Simulation summary

an N vacancy near the pseudomorphic Al0.25Ga0.75N/GaN(0001) interface (1.0 Å into the Al0.25Ga0.75N from interface 1, the Ga face, (0001), of GaN against Al0.25Ga0.75N) was studied in HISS (remark: one site in one model; shallow levels aren't counted), where its equilibrium charge state with EF = E_VBM of GaN equals 3 e and its thermodynamically stable charge state at EF = E_CBM in GaN equals -1 e.

Within DFT-HSE06, V_N near the HfO2/GaN(0001) interface (interface 2: N-polar GaN(000-1) against HfO2, site 3.5 Å into GaN with 4 Ga neighbours) (remark: one site in one model; shallow levels aren't counted) is found to have an equilibrium charge state with EF = E_VBM of GaN of 3 e and a thermodynamically stable charge state at EF = E_CBM in GaN of -1 e.

a Ga vacancy decorated with 3 H atoms near the Al2O3/GaN(0001) interface (Ga-face GaN(0001)/Al2O3, interface no. 1, 0.8 Å on the GaN side) was studied in DFT-HSE06 (remark: one site in one model; shallow levels aren't counted; the defect moves or rebonds away from this site; includes a wider rearrangement of the stack; its depth differs with its charge), where its equilibrium charge state with EF = E_VBM of GaN equals 6 e and its thermodynamically stable charge state at EF = E_CBM in GaN equals 0.00 e.

interstitial H near the interface of pseudomorphic Al0.5Ga0.5N on GaN(0001) (5.1 Å into the GaN from interface 2, the N face, (000-1), of GaN against Al0.5Ga0.5N, bonded to 1 N at charge +1, bonded to 3 Ga at charge -1) was studied in DFT-r2SCAN (remark: one site in one model; shallow levels aren't counted; its depth differs with its charge), where its equilibrium charge state with EF = E_VBM of GaN equals 1 e and its thermodynamically stable charge state at EF = E_CBM in GaN equals -1 e.

V_O near the Al2SiO5/GaN(0001) interface (5.0 Å from interface 1 into the amorphous Al2SiO5, Ga-polar (0001) GaN/Al2SiO5 interface, site with 2 Al + 1 Si neighbours) was studied in DFT-HSE06 (remark: one site in one model; shallow levels aren't counted; a lower structure may be missing), where its equilibrium charge state with EF = E_VBM of GaN equals 2 e and its thermodynamically stable charge state at EF = E_CBM in GaN equals 0.00 e.

Ga_Si near the Si3N4/GaN polar-face interfaces (5.0 Å into the amorphous Si3N4 from interface 2, the N face, (000-1), of GaN against Si3N4, at a site bonded to 4 N) was studied in DFT-HSE06 (remark: one site in one model; shallow levels aren't counted), where its equilibrium charge state with EF = E_VBM of GaN equals 1 e and its thermodynamically stable charge state at EF = E_CBM in GaN equals -1 e.

an N vacancy with added Cl near the interface of SiO2 on the polar faces of GaN (1.3 Å into the GaN from interface 1, the Ga face, (0001), of GaN against SiO2) was studied in HISS (remark: one site in one model; shallow levels aren't counted), where its equilibrium charge state with EF = E_VBM of GaN equals 2 e and its thermodynamically stable charge state at EF = E_CBM in GaN equals 0.00 e.